Computed values

Formula  Space group  Theory  Result
YMgPt2Al2  No. 164  r2SCAN meta-GGA  mean Bader charge (Y) 1.81 e; mean Bader charge (Mg) 1.60 e; mean Bader charge (Pt) -3.29 e; mean Bader charge (Al) 1.58 e
KNaAl2O(AsO4)2  No. 62  r2SCAN meta-GGA  mean Bader charge (K) 0.89 e; mean Bader charge (Na) 0.91 e; mean Bader charge (Al) 2.60 e; mean Bader charge (As) 2.83 e; mean Bader charge (O) -1.41 e
Pt12InSb3  No. 42  r2SCAN meta-GGA  mean Bader charge (Pt) -0.36 e; mean Bader charge (In) 1.14 e; mean Bader charge (Sb) 1.04 e
TbCo9Si4  No. 140  r2SCAN meta-GGA  mean Bader charge (Tb) 1.72 e; mean Bader charge (Co) -0.26 e; mean Bader charge (Si) 0.17 e
YCrNpO6  No. 163  r²SCAN+U  mean Bader charge (Y) 2.33 e; mean Bader charge (Cr) 1.88 e; mean Bader charge (Np) 2.80 e; mean Bader charge (O) -1.17 e
Hf2TiN  Immm  r2SCAN meta-GGA  mean Bader charge (Hf) 0.68 e; mean Bader charge (Ti) 0.76 e; mean Bader charge (N) -2.12 e
Pd12CuBi3  No. 123  r2SCAN meta-GGA  mean Bader charge (Pd) -0.20 e; mean Bader charge (Cu) 0.26 e; mean Bader charge (Bi) 0.71 e
C7H7KO6S  No. 2  r²SCAN+rVV10  mean Bader charge (K) 0.90 e; mean Bader charge (H) 0.33 e; mean Bader charge (C) 0.20 e; mean Bader charge (O) -1.33 e; mean Bader charge (S) 3.39 e
C3H11MnNO8P2  No. 2  r²SCAN+U+rVV10  mean Bader charge (N) -1.14 e; mean Bader charge (H) 0.39 e; mean Bader charge (Mn) 1.61 e; mean Bader charge (C) -0.12 e; mean Bader charge (P) 3.63 e; mean Bader charge (O) -1.46 e
C12H8Br2HgN4  No. 2  r²SCAN+rVV10  mean Bader charge (Hg) 0.79 e; mean Bader charge (C) 0.36 e; mean Bader charge (N) -1.29 e; mean Bader charge (H) 0.11 e; mean Bader charge (Br) -0.45 e
Sr5In4Ga  No. 123  r2SCAN meta-GGA  mean Bader charge (Sr) 1.28 e; mean Bader charge (In) -1.26 e; mean Bader charge (Ga) -1.33 e
Ag3TeSe2  No. 12  r²SCAN+rVV10  mean Bader charge (Ag) 0.26 e; mean Bader charge (Te) 0.06 e; mean Bader charge (Se) -0.43 e